First-principles data

Ir(111)-(2×2) with 0.25 ML of O in fcc sites, Br atom (bonded to Br, and to Ir of the surface) of intact adsorbed Br2, adsorbed at a surface density of 0.98 × 10¹⁴ per cm² | r2SCAN ΔSCF on r2SCAN+rVV10 geometries (remark: not checked against measurements; at best metastable, as a reacted form is lower) | core-level Br 3d5/2 binding-energy shift (relative to Br bonded to Br in gaseous Br2, after adding the adsorbate-free surface's work function): -2.99 eV | initial-state part of the Br 3d5/2 shift (relative to Br bonded to Br in gaseous Br2, after adding the adsorbate-free surface's work function): 0.90 eV | final-state (screening) part of the Br 3d5/2 shift (relative to Br bonded to Br in gaseous Br2, after adding the adsorbate-free surface's work function): -3.89 eV
hydroxylated monoclinic HfO2(-111), with 2.3 terminal OH and 2.3 bridging OH per nm², Br atom (in Br3Hf; bonded to Hf, and to Hf of the surface; one of 2 alike) of reacted HfBr4 (split into Br3Hf (on Hf and O) and Br (on Hf)), coverage 0.76 per nm² | PBEsol ΔSCF on r2SCAN+rVV10 geometries (remark: not checked against measurements; other products may be lower) | core-level Br 3d5/2 binding-energy shift (relative to Br bonded to Hf in gaseous HfBr4): -1.97 eV
bare MgO(100), Br atom (bonded to Mg of the surface; accepting an H bond from O) of reacted HBr (split into Br (on Mg) and H (on O)), coverage 0.71 per nm² | r2SCAN ΔSCF on r2SCAN+rVV10 geometries (remark: not checked against measurements; other products may be lower) | core-level Br 3d5/2 binding-energy shift (relative to Br bonded to H in gaseous HBr): -4.96 eV | initial-state part of the Br 3d5/2 shift (relative to Br bonded to H in gaseous HBr): -3.06 eV | final-state (screening) part of the Br 3d5/2 shift (relative to Br bonded to H in gaseous HBr): -1.90 eV
Mo(110)-(2×1) with 0.5 ML of O in threefold hollow sites, Br atom (bonded to Hf, and to Mo of the surface) of intact adsorbed HfBr4, adsorbed at a surface density of 0.89 × 10¹⁴ per cm² | PBEsol ΔSCF on r2SCAN+rVV10 geometries (remark: not checked against measurements; partly dissociated, with a bond stretched by over 18%) | core-level Br 3d5/2 binding-energy shift (relative to Br bonded to Hf in gaseous HfBr4, after adding the adsorbate-free surface's work function): -1.81 eV
bare Rh(111) slab, Br atom (bonded to 3 Rh of the surface) of reacted HBr (split into Br (on Rh) and H (on Rh)), adsorbed at a surface density of 1.01 × 10¹⁴ per cm² | r2SCAN ΔSCF on r2SCAN+rVV10 geometries (remark: not checked against measurements; other products may be lower) | core-level Br 3d5/2 binding-energy shift (relative to Br bonded to H in gaseous HBr, after adding the adsorbate-free surface's work function): -3.14 eV | initial-state part of the Br 3d5/2 shift (relative to Br bonded to H in gaseous HBr, after adding the adsorbate-free surface's work function): 1.09 eV | final-state (screening) part of the Br 3d5/2 shift (relative to Br bonded to H in gaseous HBr, after adding the adsorbate-free surface's work function): -4.23 eV
clean (110) surface of GaAs, Br atom (bonded to Ga of the surface) of reacted HBr (split into Br (on Ga) and H (on As)), adsorbed at a surface density of 0.74 × 10¹⁴ per cm² | HSE06 ΔSCF on r2SCAN+rVV10 geometries (remark: not checked against measurements; other products may be lower) | core-level Br 3d5/2 binding-energy shift (relative to Br bonded to H in gaseous HBr): -4.38 eV
bare Si(100) in the p(2×2) buckled-dimer reconstruction, Br atom (in Br3Ti; bonded to Ti) of reacted TiBr4 (split into Br3Ti (on Si) and Br (on Si)), adsorbed at a surface density of 0.85 × 10¹⁴ per cm² | PBEsol ΔSCF on r2SCAN+rVV10 geometries (remark: not checked against measurements; other products may be lower; less sure, as electrons probably drifted into a level that the hole pulls down) | core-level Br 3d5/2 binding-energy shift (relative to Br bonded to Ti in gaseous TiBr4): -2.13 eV
bare Al(111) slab, Br atom (bonded to Al of the surface) of reacted HBr (split into Br (on Al) and H (on Al)), adsorbed at a surface density of 0.91 × 10¹⁴ per cm² | RPBE ΔSCF on r2SCAN+rVV10 geometries (remark: not checked against measurements; other products may be lower) | core-level Br 3d5/2 binding-energy shift (relative to Br bonded to H in gaseous HBr, after adding the adsorbate-free surface's work function): -4.92 eV